Within LDA, Sn at the B position (SnB) in a sheet of BN (in-plane biaxial strain ε = +1.6%, substitution fraction 1/16) (remark: doubtful) is found to have an electron affinity of 5.1 eV.

Within r2SCAN, α-CNb2 (Pnma, #62) is found to have a formation energy of -0.6 eV/atom. In experiments on CNb2 (phase not stated), the formation enthalpy is -190 kJ/mol (298 K).

Within PBEsol, Ta (Im-3m) is found to have a lattice constant a of 3.279 Å, a density of 17.04 g/cm³, a mean distance to the nearest neighbour of 2.840 Å and a shortest distance between two atoms of 2.840 Å. In the lab, it shows a = 3.3 Å (bcc, bulk) and a density of 16.6 g/cm³ (bulk).

CsRbSBr3I3 (R3m) was studied in PW91, where its hole mass (harmonic mean over directions) equals 0.879 m_e.